Computed values

bare Pd(111) substrate, ordered monolayer of the carboxylic acid C5H10O2 (R-COOH → RCOO* + ½ H2, R = butyl), 4.36 × 10¹⁴ molecules/cm², 2 per cell by BEEF-vdW on rev-vdW-DF2 geometries (remark: this kind of calculation missed its lab check; r2SCAN+rVV10's magnetism here may be an artefact; such changes were mostly too negative) → work function shift relative to the uncoated surface -1.04 eV
bare TiN(100), ordered monolayer of the alcohol C8H18O (R-OH → RO* + ½ H2, R = octyl), 4.48 molecules per nm², 2 per cell by BEEF-vdW on rev-vdW-DF2 geometries (remark: this kind of calculation missed its lab check; such changes were mostly too negative) → work function shift relative to the uncoated surface 0.41 eV
bare W(110) substrate, ordered monolayer of the phosphonic acid C18H39O3P (R-PO(OH)2 → RPO3H* + ½ H2, R = octadecyl), 3.54 × 10¹⁴ molecules/cm², 1 per cell by rev-vdW-DF2 (remark: this kind of calculation missed its lab check; such changes were mostly too negative) → work function shift relative to the uncoated surface -2.14 eV
bare Ir(111) substrate, ordered monolayer of the carboxylic acid C12H24O2 (R-COOH → RCOO* + ½ H2, R = undecyl), 4.49 × 10¹⁴ molecules/cm², 2 per cell by rev-vdW-DF2 (remark: this kind of calculation missed its lab check; such changes were mostly too negative) → work function shift relative to the uncoated surface -2.03 eV
bare Ni(111) substrate, ordered monolayer of the phosphonic acid C11H25O3P (R-PO(OH)2 → RPO3H* + ½ H2, R = undecyl), 4.81 × 10¹⁴ molecules/cm², 1 per cell by rev-vdW-DF2 (remark: this kind of calculation missed its lab check; such changes were mostly too negative) → work function shift relative to the uncoated surface -1.32 eV
bare (110) surface of NiAl, ordered monolayer of the alkyne C10H18 (R-C≡CH → RCC* + ½ H2, R = octyl), 3.46 × 10¹⁴ molecules/cm², 2 per cell by r2SCAN+rVV10 on rev-vdW-DF2 geometries (remark: this kind of calculation missed its lab check; such changes were mostly too negative) → work function shift relative to the uncoated surface -1.51 eV
bare (10-10) surface of GaN, ordered monolayer of the amine C10H6F17N (R-NH2 → RNH2*, R = 1H,1H,2H,2H-perfluorodecyl), 2.03 × 10¹⁴ molecules/cm², 1 per cell by BEEF-vdW on rev-vdW-DF2 geometries (remark: this kind of calculation missed its lab check; such changes were mostly too negative; protons moved, so the layer isn't quite the equation's product) → coating-induced vacuum level shift without band bending -0.23 eV
clean β-Ga2O3(010) slab, ordered monolayer of the thiol C18H38S (R-SH → RS* + H*, R = octadecyl, H* on a surface anion), 4.37 × 10¹⁴ molecules/cm², 3 per cell by BEEF-vdW on rev-vdW-DF2 geometries (remark: this kind of calculation missed its lab check; such changes were mostly too negative) → coating-induced vacuum level shift without band bending -1.54 eV
bare rutile GeO2(110), ordered monolayer of the alcohol C18H38O (R-OH → RO* + H*, R = octadecyl, H* on a surface anion), 2.8 molecules per nm², 1 per cell by r2SCAN+rVV10 on rev-vdW-DF2 geometries (remark: this kind of calculation missed its lab check; sensitive to the slab's thickness; such changes were mostly too negative) → coating-induced vacuum level shift without band bending -1.50 eV
bare tetragonal SrTiO3(001), TiO2-ended, ordered monolayer of the alcohol C12H26O (R-OH → RO* + H*, R = dodecyl, H* on a surface anion), 3.3 × 10¹⁴ molecules/cm², 1 per cell by r2SCAN+rVV10 on rev-vdW-DF2 geometries (remark: this kind of calculation missed its lab check; such changes were mostly too negative) → coating-induced vacuum level shift without band bending -0.54 eV
bare WC(0001), ending in W, ordered monolayer of the carboxylic acid C13H26O2 (R-COOH → RCOO* + ½ H2, R = dodecyl), 5.47 × 10¹⁴ molecules/cm², 2 per cell by r2SCAN+rVV10 on rev-vdW-DF2 geometries (remark: this kind of calculation missed its lab check; such changes were mostly too negative; a carboxylate has bent over, and binds through its carbon too) → work function shift relative to the uncoated surface -1.42 eV
bare w-ZnO(10-10), ordered monolayer of the phosphonic acid C11H26NO3P (R-PO(OH)2 → RPO3H* + H*, R = 11-aminoundecyl, H* on a surface anion), 2.39 × 10¹⁴ molecules/cm², 2 per cell by BEEF-vdW on rev-vdW-DF2 geometries (remark: this kind of calculation missed its lab check; such changes were mostly too negative; protons moved, so the layer isn't quite the equation's product) → coating-induced vacuum level shift without band bending 0.02 eV
bare Au(111) substrate, ordered monolayer of the sulfonic acid C8H18O3S (R-SO3H → RSO3* + ½ H2, R = octyl), 3.92 × 10¹⁴ molecules/cm², 2 per cell by optB88-vdW on rev-vdW-DF2 geometries (remark: this kind of calculation missed its lab check; such changes were mostly too negative; noisy by about 0.05 eV; without the herringbone reconstruction) → work function shift relative to the uncoated surface -0.19 eV
bare RuAl(110), ordered monolayer of the carboxylic acid C19H38O2 (R-COOH → RCOO* + ½ H2, R = octadecyl), 3.99 molecules per nm², 1 per cell by BEEF-vdW on rev-vdW-DF2 geometries (remark: this kind of calculation missed its lab check; r2SCAN+rVV10's magnetism here may be an artefact; such changes were mostly too negative) → work function shift relative to the uncoated surface -1.33 eV
(0001) surface of β-Si3N4 with OH and NH coverages of 6.0 and 6.0 nm⁻², ordered monolayer of the aminosilane C10H12F5NSi (O-H* + R-SiMe2(NMe2) → O-SiMe2R* + HNMe2, R = pentafluorophenyl), 2 × 10¹⁴ molecules/cm², 1 per cell by optB88-vdW on rev-vdW-DF2 geometries (remark: this kind of calculation missed its lab check; such changes were mostly too negative) → coating-induced vacuum level shift without band bending -0.53 eV
bare (10-10) surface of AlN, ordered monolayer of C6H6O (R-OH → RO* + H*, R = phenyl, H* on a surface anion), 3.24 × 10¹⁴ molecules/cm², 1 per cell by r2SCAN+rVV10 on rev-vdW-DF2 geometries (remark: this kind of calculation missed its lab check; such changes were mostly too negative) → coating-induced vacuum level shift without band bending -0.82 eV
bare Pt(111) substrate, ordered monolayer of the phosphonic acid C6H7O3P (R-PO(OH)2 → RPO3* + H2, R = phenyl), 3.75 × 10¹⁴ molecules/cm², 1 per cell by r2SCAN+rVV10 on rev-vdW-DF2 geometries (remark: this kind of calculation missed its lab check; such changes were mostly too negative) → work function shift relative to the uncoated surface -1.63 eV
TiO2(101) (anatase, clean surface), ordered monolayer of the sulfonic acid C10H5F17O3S (R-SO3H → RSO3* + H*, R = 1H,1H,2H,2H-perfluorodecyl, H* on a surface anion), 2.58 × 10¹⁴ molecules/cm², 1 per cell by BEEF-vdW on rev-vdW-DF2 geometries (remark: this kind of calculation missed its lab check; such changes were mostly too negative) → coating-induced vacuum level shift without band bending 0.15 eV
hydroxylated m-HfO2(001), 7.6 bridging OH groups per nm², ordered monolayer of the silanetriol C4H12O3Si (O-H* + R-Si(OH)3 → O-Si(OH)2R* + H2O, R = butyl), 3.79 × 10¹⁴ molecules/cm², 1 per cell by rev-vdW-DF2 (remark: this kind of calculation missed its lab check; such changes were mostly too negative; the silanes aren't cross-linked) → coating-induced vacuum level shift without band bending -0.62 eV
bare Ti(0001), ordered monolayer of the thiol C10H5F17S (R-SH → RS* + ½ H2, R = 1H,1H,2H,2H-perfluorodecyl), 2.69 molecules per nm², 1 per cell by optB88-vdW on rev-vdW-DF2 geometries (remark: this kind of calculation missed its lab check; r2SCAN+rVV10's magnetism here may be an artefact; such changes were mostly too negative; noisy by about 0.05 eV; without spin, though the layer may be magnetic) → work function shift relative to the uncoated surface -0.88 eV
bare Co(0001), ordered monolayer of the carboxylic acid C11H5F17O2 (R-COOH → RCOO* + ½ H2, R = 1H,1H,2H,2H-perfluorodecyl), 2.72 molecules per nm², 1 per cell by BEEF-vdW on rev-vdW-DF2 geometries (remark: this kind of calculation missed its lab check; such changes were mostly too negative) → work function shift relative to the uncoated surface 0.43 eV
bare CoSi2(111), ending in a Si-Co-Si trilayer, ordered monolayer of the carboxylic acid C9H18O2 (R-COOH → RCOO* + ½ H2, R = octyl), 3.28 × 10¹⁴ molecules/cm², 2 per cell by BEEF-vdW on rev-vdW-DF2 geometries (remark: this kind of calculation missed its lab check; such changes were mostly too negative) → work function shift relative to the uncoated surface -2.15 eV
bare (100) surface of TiC, ordered monolayer of the phosphonic acid C4H11O3P (R-PO(OH)2 → RPO3H* + ½ H2, R = butyl), 4.29 × 10¹⁴ molecules/cm², 2 per cell by optB88-vdW on rev-vdW-DF2 geometries (remark: this kind of calculation missed its lab check; such changes were mostly too negative; noisy by about 0.05 eV) → work function shift relative to the uncoated surface -0.20 eV
bare Al(111) substrate, ordered monolayer of the phosphonic acid C18H39O3P (R-PO(OH)2 → RPO3H* + ½ H2, R = octadecyl), 4.15 × 10¹⁴ molecules/cm², 2 per cell by optB88-vdW on rev-vdW-DF2 geometries (remark: this kind of calculation missed its lab check; such changes were mostly too negative; noisy by about 0.05 eV; a thicker slab binds a little more weakly) → work function shift relative to the uncoated surface -1.71 eV
bare SnO2(110) in the rutile structure, ordered monolayer of C6H6O (R-OH → RO* + H*, R = phenyl, H* on a surface anion), 2.33 × 10¹⁴ molecules/cm², 1 per cell by BEEF-vdW on rev-vdW-DF2 geometries (remark: this kind of calculation missed its lab check; sensitive to the slab's thickness; such changes were mostly too negative) → coating-induced vacuum level shift without band bending -1.34 eV
4H-SiC(0001) with one OH on every top-layer Si atom, ordered monolayer of the aminosilane C16H34F3NSi (O-H* + R-SiMe2(NMe2) → O-SiMe2R* + HNMe2, R = 12,12,12-trifluorododecyl), 2.44 × 10¹⁴ molecules/cm², 1 per cell by BEEF-vdW on rev-vdW-DF2 geometries (remark: this kind of calculation missed its lab check; on the hexagonally stacked one of this polytype's two terraces; such changes were mostly too negative; the uncoated slab has two close forms, which differ in work function) → coating-induced vacuum level shift without band bending 0.50 eV
bare monoclinic WO3(001) substrate, ordered monolayer of the phosphonic acid C7H9O3P (R-PO(OH)2 → RPO3H* + H*, R = benzyl, H* on a surface anion), 1.84 × 10¹⁴ molecules/cm², 1 per cell by r2SCAN+rVV10 on rev-vdW-DF2 geometries (remark: this kind of calculation missed its lab check; such changes were mostly too negative; protons moved, so the layer isn't quite the equation's product) → coating-induced vacuum level shift without band bending -1.34 eV
bare Nb(110) substrate, ordered monolayer of the thiol C4H10S (R-SH → RS* + ½ H2, R = butyl), 3.72 × 10¹⁴ molecules/cm², 2 per cell by BEEF-vdW on rev-vdW-DF2 geometries (remark: this kind of calculation missed its lab check; such changes were mostly too negative) → work function shift relative to the uncoated surface -1.79 eV
bare Ag(111) substrate, ordered monolayer of the phosphonic acid C11H25O3P (R-PO(OH)2 → RPO3H* + ½ H2, R = undecyl), 4.63 × 10¹⁴ molecules/cm², 1 per cell by optB88-vdW on rev-vdW-DF2 geometries (remark: this kind of calculation missed its lab check; such changes were mostly too negative; noisy by about 0.05 eV) → work function shift relative to the uncoated surface -0.72 eV
bare Cu(100) substrate, ordered monolayer of the alcohol C12H26O (R-OH → RO* + ½ H2, R = dodecyl), 4.51 × 10¹⁴ molecules/cm², 2 per cell by r2SCAN+rVV10 on rev-vdW-DF2 geometries (remark: this kind of calculation missed its lab check; such changes were mostly too negative) → work function shift relative to the uncoated surface -1.14 eV
bare (110) surface of RuO2, ordered monolayer of the amine C8H19N (R-NH2 → RNH2*, R = octyl), 5.1 × 10¹⁴ molecules/cm², 2 per cell by optB88-vdW on rev-vdW-DF2 geometries (remark: this kind of calculation missed its lab check; r2SCAN+rVV10's magnetism here may be an artefact; such changes were mostly too negative; noisy by about 0.05 eV; without spin, though the layer may be magnetic) → work function shift relative to the uncoated surface -2.81 eV
pristine Ta-terminated θ-TaN (0001) surface, ordered monolayer of the thiol C18H38S (R-SH → RS* + ½ H2, R = octadecyl), 3.84 × 10¹⁴ molecules/cm², 2 per cell by BEEF-vdW on rev-vdW-DF2 geometries (remark: this kind of calculation missed its lab check; such changes were mostly too negative) → work function shift relative to the uncoated surface -1.80 eV